DFT results

formula & space group & theory & bulk modulus [GPa] \\
\hline
GaAlSb2 & P3m1 & LDA & 56 \\
Al3As2P & P3m1 & PET-MAD-S 1.6 (machine-learned potential) & 71 \\